Calculated properties

- As1 Fe1 Ni2 O6 (R3, No. 146): r2SCAN+U mean electron effective mass 12.00 electron masses
- O4 Tb1 Y1 (Cm, No. 8): r2SCAN shifted to the HSE06 gap (remark: 4f levels left out) onset of direct absorption at 1 per μm 5.94 eV, calculated onset above band gap 0.27 eV, onset of direct absorption at 10 per μm 6.02 eV, direct absorption at 589 nm 0.00 per μm, efficiency of an ideal solar cell 0.5 μm thick by direct absorption 0.0 %
- Cs2 Se8 Sr1 U3 (R3m, No. 160): r2SCAN+rVV10 shifted to the HSE06 gap calculated onset above band gap 0.29 eV, onset of direct absorption at 10 per μm 2.60 eV, direct absorption at 589 nm 0.00 per μm, efficiency of an ideal solar cell 0.5 μm thick by direct absorption 10.0 %
- As4 Ba2 Ga2 In1 (C2/m, No. 12): r2SCAN+rVV10 states at the Fermi level 0.25 per eV per atom
- Bi3 Sb1 Sr6 (P21/c, No. 14): r2SCAN+rVV10 shifted to the HSE06 gap refractive index at 589 nm (along b) 3.42, refractive index at 589 nm (at 23° from a) 3.68, refractive index at 589 nm (at 12° from c) 3.87
- CaZrTi2O7 (C2/c): r2SCAN nearest neighbours (Ti–O) 1.81 Å, nearest neighbours (Zr–O) 2.03 Å, nearest neighbours (Ca–O) 2.39 Å
- Ge1 Na2 O6 Os1 (P1, No. 1): r2SCAN shifted to the HSE06 gap refractive index at 589 nm (at 60° from c) 2.08, refractive index at 589 nm (at 31° from c) 2.19, refractive index at 589 nm (at 16° from b) 2.67
- As1 La1 Se1 (I4/mmm, No. 139): r2SCAN+rVV10 states at the Fermi level per eV per atom of its element (La 5d) 0.018, states at the Fermi level per eV per atom of its element (La 4f) 0.018, states at the Fermi level per eV per atom of its element (As 4s) 0.013, states at the Fermi level per eV per atom of its element (As 4p) 0.20, states at the Fermi level per eV per atom of its element (Se 4p) 0.17